PBEsol+DMFT run on Ba2FeWO6 (space group Fm-3m), Fe-site Ag, 1/4 substitution finished: long-time d-shell moment in the paramagnet (maximum over sites) = 3.824 Bohr magnetons, maximum equal-time d-shell moment = 3.853 Bohr magnetons
PBEsol+DMFT run on double perovskite La2CoPtO6, Co-site In, 1/4 substitution finished: long-time d-shell moment in the paramagnet (maximum over sites) = 2.792 Bohr magnetons, maximum equal-time d-shell moment = 2.841 Bohr magnetons
PBEsol+DMFT run on CoNi7 (space group P-6m2) finished: long-time d-shell moment in the paramagnet (maximum over sites) = 1.293 Bohr magnetons, maximum equal-time d-shell moment = 1.764 Bohr magnetons
PBEsol+DMFT run on rock-salt CrN, Cr-site Si, 1/16 substitution (remark: not the ground state) finished: long-time d-shell moment in the paramagnet (maximum over sites) = 2.639 Bohr magnetons, maximum equal-time d-shell moment = 2.908 Bohr magnetons
PBEsol+DMFT run on H2CuFe2As2O10 (space group P-1), As-site P, 1/4 substitution (remark: not the ground state) finished: long-time d-shell moment in the paramagnet (maximum over sites) = 4.726 Bohr magnetons, maximum equal-time d-shell moment = 4.752 Bohr magnetons
PBEsol+DMFT run on RhPdNiAl(110) surface (space group F-43m), film 8.4 angstroms in thickness finished: long-time d-shell moment in the paramagnet (maximum over sites) = 0.846 Bohr magnetons, maximum equal-time d-shell moment = 1.134 Bohr magnetons, quasiparticle mass renormalisation = 5.303
PBEsol+DMFT run on FeCo7 (space group Fm-3m), Ni substituting for Fe, 1 in 4 finished: long-time d-shell moment in the paramagnet (maximum over sites) = 1.698 Bohr magnetons, maximum equal-time d-shell moment = 2.336 Bohr magnetons
PBEsol+DMFT run on Sr2CuO3 (space group Immm) finished: long-time d-shell moment in the paramagnet (maximum over sites) = 0.128 Bohr magnetons, maximum equal-time d-shell moment = 0.758 Bohr magnetons
PBEsol+DMFT run on RuCu3Ni5 (space group Imm2) finished: long-time d-shell moment in the paramagnet (maximum over sites) = 0.603 Bohr magnetons, maximum equal-time d-shell moment = 1.590 Bohr magnetons, quasiparticle mass renormalisation = 1.841
PBEsol+DMFT run on RuBi2O6 (space group C2/m) finished: long-time d-shell moment in the paramagnet (maximum over sites) = 0.259 Bohr magnetons, maximum equal-time d-shell moment = 1.678 Bohr magnetons
PBEsol+DMFT run on Pd3Bi2MnO8 (space group P-1), Bi-site Pb, 1/4 substitution finished: long-time d-shell moment in the paramagnet (maximum over sites) = 2.945 Bohr magnetons, maximum equal-time d-shell moment = 3.130 Bohr magnetons
PBEsol+DMFT run on HfMoPt4Si6 (space group Pm), neutral Pt vacancy (site 1 of 4), 24-atom cell finished: long-time d-shell moment in the paramagnet (maximum over sites) = 0.034 Bohr magnetons, maximum equal-time d-shell moment = 1.694 Bohr magnetons
PBEsol+DMFT run on Co2V2O7(110) surface (space group C2/m), film 9.8 angstroms in thickness finished: long-time d-shell moment in the paramagnet (maximum over sites) = 2.919 Bohr magnetons, maximum equal-time d-shell moment = 2.941 Bohr magnetons
PBEsol+DMFT run on Na4NiTeO6 (space group P-1), neutral O vacancy defect (site 3 of 6), 48-atom host supercell finished: long-time d-shell moment in the paramagnet (maximum over sites) = 1.890 Bohr magnetons, maximum equal-time d-shell moment = 1.921 Bohr magnetons
PBEsol+DMFT run on Co2FeSi (space group Fm-3m), Fe-site Pd, 1/8 substitution finished: long-time d-shell moment in the paramagnet (maximum over sites) = 2.554 Bohr magnetons, maximum equal-time d-shell moment = 2.756 Bohr magnetons
PBEsol+DMFT run on Cu3Au-type PtNi3, Pt-site Li, 1/8 substitution finished: long-time d-shell moment in the paramagnet (maximum over sites) = 0.332 Bohr magnetons, maximum equal-time d-shell moment = 1.052 Bohr magnetons
PBEsol+DMFT run on Nb3Zr3GeSi2 (space group P-62m) finished: long-time d-shell moment in the paramagnet (maximum over sites) = 0.108 Bohr magnetons, maximum equal-time d-shell moment = 1.724 Bohr magnetons, quasiparticle mass renormalisation = 1.067
PBEsol+DMFT run on NaCrSe2 (space group P-3m1), Cr-site Co, 1/9 substitution finished: long-time d-shell moment in the paramagnet (maximum over sites) = 3.234 Bohr magnetons, maximum equal-time d-shell moment = 3.430 Bohr magnetons
PBEsol+DMFT run on Y3CoTe (space group P21/m) finished: long-time d-shell moment in the paramagnet (maximum over sites) = 0.143 Bohr magnetons, maximum equal-time d-shell moment = 1.442 Bohr magnetons, quasiparticle mass renormalisation = 1.102
PBEsol+DMFT run on PbFe2HfO6 (space group Amm2) (remark: not the ground state) finished: long-time d-shell moment in the paramagnet (maximum over sites) = 4.690 Bohr magnetons, maximum equal-time d-shell moment = 4.719 Bohr magnetons
PBEsol+DMFT run on VNiGa(110) surface (space group I4mm), film 3.8 angstroms in thickness finished: long-time d-shell moment in the paramagnet (maximum over sites) = 0.881 Bohr magnetons, maximum equal-time d-shell moment = 2.117 Bohr magnetons, quasiparticle mass renormalisation = 1.777
PBEsol+DMFT run on Fe2PtNi (space group R-3m), (10-10) surface, 4.5 Å film finished: long-time d-shell moment in the paramagnet (maximum over sites) = 2.728 Bohr magnetons, maximum equal-time d-shell moment = 2.881 Bohr magnetons
PBEsol+DMFT run on CaCrP2O7 (space group P-1), neutral O vacancy defect (site 1 of 7), 44-atom host supercell (remark: not the ground state) finished: long-time d-shell moment in the paramagnet (maximum over sites) = 3.953 Bohr magnetons, maximum equal-time d-shell moment = 4.006 Bohr magnetons
PBEsol+DMFT run on FeSi (space group Pm-3m), Fe-site Sn, 12.5% Sn substitution finished: long-time d-shell moment in the paramagnet (maximum over sites) = 0.526 Bohr magnetons, maximum equal-time d-shell moment = 1.745 Bohr magnetons
PBEsol+DMFT run on MnAu2Ag6 (space group P-1) finished: long-time d-shell moment in the paramagnet (maximum over sites) = 3.830 Bohr magnetons, maximum equal-time d-shell moment = 3.906 Bohr magnetons
PBEsol+DMFT run on IrRh2In4(10-11) surface (space group R-3m), film 3.8 angstroms in thickness finished: long-time d-shell moment in the paramagnet (maximum over sites) = 0.079 Bohr magnetons, maximum equal-time d-shell moment = 1.108 Bohr magnetons, quasiparticle mass renormalisation = 1.071
PBEsol+DMFT run on YMnCo4 (space group F-43m), Mn-site Cd, 1/4 substitution finished: long-time d-shell moment in the paramagnet (maximum over sites) = 3.857 Bohr magnetons, maximum equal-time d-shell moment = 3.956 Bohr magnetons
PBEsol+DMFT run on Ru4Co(0001) surface (space group R-3m), film 10.6 angstroms in thickness finished: long-time d-shell moment in the paramagnet (maximum over sites) = 0.525 Bohr magnetons, maximum equal-time d-shell moment = 1.607 Bohr magnetons, quasiparticle mass renormalisation = 1.418
PBEsol+DMFT run on V2MnBr6 (space group C2/m), sheet, 1 ML (remark: not the ground state) finished: long-time d-shell moment in the paramagnet (maximum over sites) = 4.873 Bohr magnetons, maximum equal-time d-shell moment = 4.886 Bohr magnetons
PBEsol+DMFT run on Ti5Si3O (space group P63/mcm) finished: long-time d-shell moment in the paramagnet (maximum over sites) = 0.129 Bohr magnetons, maximum equal-time d-shell moment = 1.643 Bohr magnetons
PBEsol+DMFT run on C15 TaCo2 (space group Fd-3m), Cr substituting for Ta, 1 in 8 finished: long-time d-shell moment in the paramagnet (maximum over sites) = 2.987 Bohr magnetons, maximum equal-time d-shell moment = 3.389 Bohr magnetons
PBEsol+DMFT run on Y2RuIn3 (space group P63/mmc) finished: long-time d-shell moment in the paramagnet (maximum over sites) = 0.087 Bohr magnetons, maximum equal-time d-shell moment = 1.502 Bohr magnetons, quasiparticle mass renormalisation = 1.052